DFT results

compound	case	theory	remark	result
reaction MoH2Cp2* → MoH2(Cp)* + (Cp)* on Mo(110) precovered with 1.7 (Cp) per nm²	surface cell area 1.75 nm²	harmonic transition-state theory on r²SCAN+rVV10//rev-vdW-DF2	the same calculation in rev-vdW-DF2 missed its lab check on clean surfaces' barriers; the barrier may be far too high, as the path may not begin at the reactant's lowest pose; may be too fast, as any rise to the separated fragments isn't counted	log₁₀ of the forward rate constant kf (s⁻¹) at 200 °C 1.8; log₁₀ of the forward rate constant kf (s⁻¹) at 300 °C 3.8; log₁₀ of the forward rate constant kf (s⁻¹) at 400 °C 5.2; log10(reaction probability per collision from the gas) at 300 °C, site blocking by the layer ignored 0.0
surface reaction CHCHC(O)CHCCHC* + O* ⟶ CCHC(O)CHCCHC* + OH* on the Ru(0001) slab	-	harmonic transition-state theory on rev-vdW-DF2	this method missed its lab check on barriers	log10 of the site-normalized forward rate constant in s⁻¹ at unit coverages, 200 °C -0.9; log10 of the site-normalized forward rate constant in s⁻¹ at unit coverages, 300 °C 1.6; log10 of the site-normalized forward rate constant in s⁻¹ at unit coverages, 400 °C 3.4; log10 of the reverse reaction rate per site in s⁻¹ at unit coverages and 300 °C 4.5